Relaxed structures from a DFT study of Ti on Al's site at the perfect basal screw dislocation in AlN (P63mc)

They can include metastable forms and reference structures, such as a clean host or a free molecule. Learned potentials proposed many of the starting structures, and made any amorphous part.

The defect in the dipole's cell (Al287N288Ti, net moment 1 μB), relaxed in r2SCAN:
576
Lattice="16.2484 -14.9327 1.5532 16.1962 14.9327 -1.5536 0 0 12.4276" pbc="T T T"
N 22.728 7.166 -0.667
Al 10.134 7.755 -0.59
Al 20.935 7.765 -0.487
N 20.939 9.664 -0.462
N 20.933 4.699 -0.385
Al 11.943 5.279 -0.385
N 11.931 7.174 -0.435
N 17.327 7.18 -0.371
Al 15.532 7.766 -0.361
N 15.535 9.661 -0.36
Al 11.938 10.236 -0.444
Al 17.329 10.253 -0.358
N 15.536 4.689 -0.282
Al 17.328 5.285 -0.297
N 17.327 12.149 -0.288
Al 15.534 12.737 -0.261
N 11.925 2.189 -0.163
Al 20.907 2.799 -0.241
N 17.315 2.2 -0.125
Al 15.526 2.792 -0.134
N 15.551 -0.297 0.122
Al 17.333 0.302 0.1
N 20.952 -0.309 0.185
Al 11.956 0.288 0.159
N 3.775 2.2 0.184
Al 29.063 2.791 0.18
N 17.348 -2.784 0.294
Al 15.555 -2.195 0.268
Al 22.726 0.298 0.319
N 25.409 2.178 0.323
N 11.961 -2.799 0.357
Al 20.957 -2.207 0.392
N 10.198 -0.31 0.351
Al 10.175 -2.195 0.501
Al 7.441 2.789 0.52
N 10.162 -5.273 0.62
Al 22.757 -4.685 0.643
N 22.745 -2.792 0.631
N 7.438 4.685 0.585
Al 25.448 5.269 0.593
N 26.39 -5.283 0.946
Al 6.536 -4.675 0.925
N 9.215 7.167 0.947
Al 23.643 7.762 0.861
N 6.523 -2.775 0.957
Al 23.665 2.784 0.994
N 23.661 4.677 0.95
Al 9.225 5.269 0.956
Al 26.407 -2.207 1.072
N 20.023 7.183 1.083
Al 12.838 7.761 1.126
N 12.842 9.653 1.116
Al 20.028 10.251 1.109
N 28.193 -2.805 1.206
Al 4.733 -2.201 1.169
N 26.437 -0.321 1.236
N 9.177 2.186 1.236
N 12.846 4.686 1.196
Al 20.023 5.289 1.168
N 14.632 7.175 1.193
Al 18.229 7.769 1.173
N 18.232 9.664 1.186
Al 14.635 10.247 1.195
Al 6.481 0.324 1.303
N 18.23 4.696 1.262
Al 14.637 5.28 1.256
N 14.636 12.143 1.276
Al 18.229 12.738 1.273
N 4.721 -0.303 1.372
N 31.783 -0.297 1.44
Al 28.19 0.286 1.409
N 14.624 2.195 1.437
N 19.993 2.196 1.358
Al 12.836 2.791 1.376
Al 18.214 2.798 1.404
Al 1.123 0.3 1.461
N 14.655 -12.738 1.671
Al 18.242 -12.135 1.699
N 12.87 -0.303 1.729
N 18.247 -0.296 1.675
Al 14.647 0.295 1.656
Al 20.03 0.306 1.687
N 28.152 2.189 1.72
N 18.256 -10.237 1.841
N 14.657 -2.789 1.837
Al 18.252 -2.195 1.839
Al 4.682 2.807 1.78
N 12.873 -10.246 1.912
Al 14.664 -9.653 1.851
Al 20.048 -9.641 1.931
N 14.657 -7.757 1.915
Al 18.253 -7.163 1.933
N 18.256 -5.268 1.924
Al 14.658 -4.684 1.917
N 20.043 -2.785 1.946
Al 12.865 -2.199 1.883
Al 9.221 0.272 1.897
N 6.436 2.176 1.94
Al 26.375 2.793 1.885
N 20.048 -7.748 2.022
Al 12.862 -7.169 1.984
N 12.865 -5.277 1.997
Al 20.052 -4.681 2.002
N 23.73 -0.309 2.005
N 9.237 -2.78 2.099
N 26.377 4.681 2.102
Al 6.505 5.27 2.128
N 9.241 -7.763 2.163
Al 23.67 -7.174 2.244
N 23.679 -5.273 2.218
Al 9.248 -4.68 2.189
Al 23.682 -2.2 2.192
N 22.728 7.17 2.439
N 7.454 -5.268 2.453
Al 25.474 -4.688 2.481
Al 7.455 -2.19 2.499
Al 22.727 5.269 2.516
Al 10.133 7.759 2.516
N 25.465 -2.79 2.579
N 10.155 4.681 2.556
Al 20.934 7.766 2.618
N 20.939 9.664 2.644
N 3.823 -2.785 2.723
N 7.501 -0.295 2.709
N 22.658 2.171 2.693
N 20.93 4.704 2.722
Al 11.942 5.28 2.722
N 11.929 7.175 2.672
N 17.327 7.18 2.735
Al 15.532 7.766 2.746
N 15.536 9.661 2.747
Al 11.935 10.239 2.662
Al 17.33 10.253 2.748
Al 29.093 -2.201 2.787
Al 25.448 0.268 2.786
Al 10.15 2.795 2.778
N 15.536 4.689 2.824
Al 17.328 5.285 2.808
N 17.327 12.149 2.818
Al 15.535 12.737 2.845
N 29.101 -0.305 2.945
N 11.925 2.189 2.944
Al 20.904 2.805 2.866
N 2.028 -0.296 2.988
Al 3.809 0.309 2.975
Al 30.878 0.294 3.012
N 17.313 2.198 2.981
Al 15.525 2.791 2.973
N 17.344 -12.735 3.228
Al 15.556 -12.141 3.241
N 15.555 -0.297 3.226
Al 17.34 0.301 3.201
N 20.942 -0.303 3.295
Al 11.955 0.288 3.266
N 3.775 2.2 3.291
Al 29.062 2.792 3.286
N 15.564 -10.244 3.389
Al 17.355 -9.647 3.402
N 17.349 -2.783 3.4
Al 15.556 -2.195 3.374
Al 22.702 0.326 3.388
N 25.403 2.184 3.427
N 20.956 -10.228 3.484
Al 11.968 -9.652 3.492
N 11.954 -7.756 3.545
N 17.353 -7.752 3.478
Al 15.558 -7.166 3.469
N 15.56 -5.271 3.471
Al 17.353 -4.679 3.468
N 11.961 -2.799 3.464
Al 20.955 -2.201 3.5
N 10.197 -0.309 3.458
Al 20.959 -7.166 3.593
N 20.964 -5.268 3.573
Al 11.959 -4.691 3.558
Al 10.175 -2.195 3.608
Al 7.441 2.789 3.628
Al 10.157 -7.17 3.7
N 10.162 -5.272 3.726
Al 22.758 -4.677 3.746
N 22.745 -2.779 3.729
N 7.439 4.685 3.692
Al 25.449 5.276 3.7
N 22.752 -7.763 3.772
Al 6.536 -4.674 4.031
Al 23.643 7.766 3.967
N 26.387 -5.276 4.05
N 6.523 -2.775 4.063
Al 23.664 2.798 4.107
N 23.662 4.69 4.057
Al 9.225 5.271 4.063
N 9.214 7.17 4.053
Al 26.4 -2.198 4.174
N 20.022 7.186 4.189
Al 12.837 7.763 4.232
N 12.841 9.655 4.222
Al 20.027 10.252 4.215
N 28.187 -2.801 4.312
Al 4.733 -2.2 4.276
N 26.423 -0.312 4.33
N 9.177 2.186 4.343
N 12.845 4.686 4.302
Al 20.019 5.293 4.274
N 14.631 7.176 4.3
Al 18.227 7.771 4.279
N 18.231 9.665 4.292
Al 14.634 10.248 4.301
Al 6.481 0.324 4.41
N 18.228 4.698 4.369
Al 14.637 5.28 4.362
N 14.636 12.143 4.382
Al 18.229 12.738 4.379
N 4.721 -0.303 4.479
N 31.784 -0.297 4.545
Al 28.182 0.288 4.511
N 14.622 2.195 4.543
N 19.991 2.202 4.463
Al 12.835 2.792 4.483
Al 18.21 2.799 4.509
Al 1.123 0.3 4.568
N 14.654 -12.738 4.777
Al 18.243 -12.135 4.805
N 12.87 -0.303 4.834
N 18.243 -0.295 4.781
Al 14.647 0.295 4.76
Al 20.022 0.313 4.793
N 28.15 2.19 4.825
N 18.257 -10.236 4.948
N 14.657 -2.789 4.942
Al 18.251 -2.194 4.945
Al 4.683 2.807 4.887
N 12.873 -10.246 5.019
Al 14.665 -9.652 4.957
Al 20.048 -9.64 5.038
N 14.657 -7.756 5.022
Al 18.254 -7.162 5.04
N 18.257 -5.267 5.031
Al 14.658 -4.684 5.023
Al 12.865 -2.199 4.989
Al 9.221 0.272 5.004
N 6.436 2.176 5.047
Al 26.373 2.796 4.987
N 20.048 -7.747 5.129
Al 12.862 -7.168 5.091
N 12.865 -5.276 5.104
Al 20.052 -4.679 5.108
N 20.043 -2.782 5.052
N 23.723 -0.295 5.087
N 9.238 -2.778 5.205
N 26.378 4.684 5.207
Al 6.505 5.272 5.235
N 9.242 -7.758 5.27
N 23.677 -5.267 5.324
Al 9.248 -4.678 5.295
Al 23.678 -2.188 5.291
Al 23.669 -7.17 5.35
N 22.725 7.18 5.544
N 7.455 -5.265 5.559
Al 25.472 -4.681 5.587
Al 7.455 -2.19 5.606
Al 22.725 5.283 5.619
Al 10.132 7.762 5.621
N 25.461 -2.781 5.684
N 10.155 4.682 5.663
Al 20.931 7.77 5.725
N 3.823 -2.784 5.829
N 7.501 -0.295 5.816
N 22.656 2.187 5.779
N 20.929 4.711 5.828
Al 11.942 5.281 5.829
N 11.928 7.176 5.778
N 17.326 7.182 5.841
N 20.937 9.667 5.751
Al 11.936 10.24 5.768
Al 29.092 -2.2 5.892
Al 25.443 0.275 5.886
Al 10.15 2.796 5.885
N 15.534 4.69 5.931
Al 17.325 5.287 5.914
Al 15.532 7.767 5.852
N 15.535 9.662 5.853
Al 17.329 10.254 5.855
N 17.327 12.15 5.925
N 29.102 -0.304 6.045
Al 20.899 2.815 5.97
Al 15.535 12.738 5.951
N 2.028 -0.295 6.095
Al 3.809 0.309 6.082
Al 30.879 0.295 6.115
N 11.925 2.19 6.051
N 17.308 2.2 6.085
Al 15.522 2.792 6.078
N 17.344 -12.734 6.335
Al 15.557 -12.141 6.347
N 15.55 -0.297 6.331
Al 17.332 0.302 6.305
N 20.938 -0.295 6.399
Al 11.956 0.288 6.372
N 3.775 2.2 6.398
Al 29.063 2.794 6.39
N 15.564 -10.243 6.496
Al 17.355 -9.647 6.509
N 17.347 -2.785 6.505
Al 15.555 -2.194 6.48
Al 22.688 0.355 6.464
N 25.397 2.189 6.528
N 20.957 -10.227 6.591
Al 11.969 -9.65 6.598
N 17.353 -7.752 6.585
Al 15.558 -7.165 6.576
N 15.559 -5.271 6.578
Al 17.353 -4.679 6.575
N 11.962 -2.798 6.571
Al 20.953 -2.194 6.606
N 10.198 -0.309 6.565
N 11.955 -7.754 6.651
Al 20.959 -7.165 6.699
N 20.965 -5.267 6.679
Al 11.96 -4.689 6.665
Al 10.175 -2.195 6.715
Al 7.441 2.789 6.734
Al 10.159 -7.165 6.807
N 10.163 -5.269 6.833
N 22.745 -2.769 6.833
N 7.439 4.685 6.799
Al 25.45 5.285 6.803
N 22.753 -7.76 6.878
Al 22.757 -4.671 6.85
Al 6.535 -4.674 7.139
Al 23.642 7.762 7.077
N 26.386 -5.273 7.155
N 6.523 -2.775 7.171
Al 23.654 2.825 7.195
N 23.666 4.712 7.152
Al 9.224 5.272 7.169
N 9.213 7.172 7.158
Al 26.403 -2.196 7.278
N 20.021 7.19 7.296
Al 12.837 7.763 7.339
N 12.842 9.655 7.328
Al 20.027 10.251 7.324
N 28.188 -2.8 7.418
Al 4.733 -2.201 7.383
N 26.435 -0.309 7.426
N 12.846 4.686 7.409
Al 20.016 5.298 7.381
N 14.632 7.176 7.407
Al 18.226 7.772 7.387
N 18.23 9.667 7.4
Al 14.635 10.249 7.408
Al 6.481 0.323 7.517
N 9.177 2.186 7.45
N 18.225 4.7 7.474
Al 14.637 5.28 7.47
N 14.637 12.144 7.489
Al 18.228 12.738 7.487
N 4.721 -0.303 7.586
Al 28.195 0.29 7.612
N 19.978 2.204 7.56
Al 12.836 2.791 7.59
Al 18.204 2.801 7.614
N 31.783 -0.296 7.651
Al 1.123 0.301 7.674
N 14.623 2.195 7.651
N 14.654 -12.737 7.883
Al 18.243 -12.134 7.912
N 12.87 -0.303 7.942
N 18.23 -0.296 7.881
Al 14.648 0.295 7.868
Al 20.007 0.316 7.897
N 28.152 2.191 7.929
Al 18.248 -2.193 8.05
Al 4.682 2.807 7.994
N 12.873 -10.244 8.125
N 18.257 -10.236 8.055
Al 14.665 -9.651 8.064
Al 20.048 -9.639 8.145
N 14.657 -7.756 8.129
Al 18.253 -7.162 8.147
N 18.255 -5.268 8.138
Al 14.658 -4.683 8.13
N 14.658 -2.789 8.05
Al 12.865 -2.199 8.096
Al 9.221 0.272 8.111
Al 26.376 2.805 8.083
N 20.049 -7.745 8.236
Al 12.862 -7.167 8.198
N 12.865 -5.275 8.211
Al 20.05 -4.681 8.213
N 20.039 -2.789 8.152
N 23.761 -0.287 8.179
N 6.436 2.176 8.154
N 9.237 -2.779 8.313
N 26.376 4.688 8.311
Al 6.505 5.272 8.341
N 9.244 -7.752 8.375
N 23.676 -5.259 8.431
Al 9.248 -4.68 8.403
Al 23.682 -2.197 8.396
Al 23.669 -7.165 8.457
N 7.454 -5.266 8.668
Al 25.474 -4.681 8.694
Al 7.455 -2.19 8.713
Al 22.727 5.261 8.731
N 22.727 7.167 8.655
Al 10.134 7.758 8.727
N 25.464 -2.779 8.79
N 22.659 2.259 8.804
N 10.155 4.683 8.769
Al 20.934 7.764 8.834
N 3.823 -2.785 8.937
N 7.501 -0.295 8.923
N 20.921 4.717 8.934
Al 11.942 5.28 8.936
N 11.93 7.175 8.885
N 17.327 7.182 8.949
N 20.938 9.664 8.859
Al 11.938 10.239 8.875
Al 29.093 -2.199 8.999
Al 25.511 0.291 8.995
Al 10.15 2.796 8.992
N 15.536 4.689 9.038
Al 17.327 5.287 9.023
Al 15.532 7.767 8.96
N 15.535 9.662 8.96
Al 17.329 10.254 8.963
N 17.327 12.15 9.032
Al 20.898 2.82 9.055
Al 15.534 12.738 9.059
N 2.027 -0.296 9.202
N 29.102 -0.302 9.152
Al 3.808 0.309 9.189
Al 30.88 0.295 9.223
N 11.925 2.19 9.158
N 17.313 2.199 9.196
Al 15.525 2.791 9.187
N 17.344 -12.734 9.442
N 15.552 -0.296 9.44
Al 17.336 0.3 9.415
Al 15.556 -12.141 9.454
N 20.862 -0.306 9.497
Al 11.956 0.288 9.48
N 3.775 2.2 9.505
Al 29.061 2.792 9.499
N 15.564 -10.244 9.602
Al 17.355 -9.647 9.616
N 17.349 -2.782 9.614
Al 15.556 -2.194 9.587
N 25.425 2.184 9.629
N 20.957 -10.227 9.697
Al 11.969 -9.649 9.705
N 17.352 -7.752 9.692
Al 15.558 -7.165 9.683
N 15.56 -5.271 9.685
Al 17.353 -4.678 9.682
N 11.962 -2.799 9.678
Al 20.937 -2.196 9.707
N 10.198 -0.31 9.672
Ti 22.768 0.33 9.696
N 11.955 -7.754 9.759
Al 20.959 -7.162 9.806
N 20.965 -5.262 9.786
Al 11.96 -4.69 9.772
Al 10.175 -2.195 9.822
Al 7.441 2.789 9.841
Al 10.158 -7.168 9.916
N 10.163 -5.271 9.942
N 22.744 -2.748 9.944
N 7.439 4.686 9.905
Al 25.446 5.269 9.915
N 22.753 -7.76 9.984
Al 22.756 -4.663 9.959
Al 6.535 -4.675 10.246
Al 23.642 7.761 10.183
N 26.39 -5.278 10.258
N 6.523 -2.775 10.278
Al 23.665 2.763 10.287
N 23.663 4.671 10.273
Al 9.224 5.271 10.276
N 9.214 7.172 10.266
Al 26.406 -2.2 10.392
N 20.022 7.186 10.406
Al 12.838 7.762 10.446
N 12.842 9.654 10.435
Al 20.027 10.25 10.43
N 28.192 -2.801 10.524
Al 4.732 -2.201 10.49
N 26.442 -0.313 10.546
N 12.846 4.685 10.516
Al 20.02 5.292 10.492
N 14.632 7.175 10.514
Al 18.228 7.77 10.495
N 18.231 9.665 10.507
Al 14.635 10.248 10.515
Al 6.481 0.324 10.623
N 9.177 2.186 10.557
N 18.228 4.698 10.583
Al 14.638 5.28 10.577
N 14.637 12.143 10.596
Al 18.228 12.738 10.594
N 4.72 -0.303 10.693
Al 28.197 0.288 10.727
N 19.998 2.206 10.672
Al 12.837 2.791 10.697
Al 18.215 2.8 10.723
N 31.782 -0.297 10.759
Al 1.123 0.3 10.782
N 14.624 2.195 10.759
N 14.654 -12.737 10.99
Al 18.242 -12.135 11.019
N 12.87 -0.303 11.049
N 18.23 -0.294 11.004
Al 14.649 0.295 10.976
Al 20.005 0.316 11.014
N 28.155 2.189 11.04
Al 4.682 2.807 11.101
N 12.872 -10.246 11.232
N 18.257 -10.236 11.162
Al 14.664 -9.652 11.171
N 14.657 -7.757 11.236
N 18.255 -5.268 11.244
Al 14.658 -4.684 11.237
N 14.658 -2.789 11.157
Al 12.865 -2.199 11.203
Al 18.248 -2.193 11.161
Al 9.221 0.272 11.218
Al 26.375 2.791 11.204
Al 20.048 -9.64 11.251
N 20.048 -7.747 11.341
Al 12.862 -7.168 11.305
Al 18.253 -7.163 11.254
N 12.865 -5.276 11.318
Al 20.05 -4.681 11.323
N 20.04 -2.786 11.266
N 6.436 2.176 11.26
N 9.237 -2.78 11.42
N 23.807 -0.364 11.417
N 26.378 4.679 11.422
Al 6.505 5.271 11.448
N 9.241 -7.763 11.484
N 23.678 -5.263 11.534
Al 9.248 -4.68 11.51
Al 23.704 -2.227 11.537
Al 23.669 -7.169 11.562
N 7.454 -5.268 11.774
Al 25.482 -4.697 11.802
Al 7.455 -2.19 11.82
Al 22.73 5.264 11.835
N 25.486 -2.808 11.901
N 10.155 4.682 11.876
N 3.823 -2.785 12.044
N 7.501 -0.295 12.03
N 22.652 2.139 12.013
Al 29.093 -2.202 12.107
Al 25.476 0.261 12.128
Al 10.151 2.795 12.098
N 2.027 -0.296 12.309
N 29.102 -0.306 12.265
Al 3.808 0.309 12.296
Al 30.879 0.294 12.332
N 17.344 -12.734 12.549
Al 15.555 -12.141 12.561
N 15.564 -10.244 12.709
Al 17.355 -9.648 12.723
N 20.956 -10.227 12.804
Al 11.968 -9.653 12.813
N 17.353 -7.753 12.799
Al 15.558 -7.166 12.79
N 15.559 -5.272 12.792
Al 17.353 -4.68 12.789
N 11.954 -7.757 12.865
Al 20.958 -7.167 12.913
N 20.962 -5.27 12.893
Al 11.959 -4.691 12.879
Al 10.157 -7.171 13.022
N 22.753 -7.761 13.09
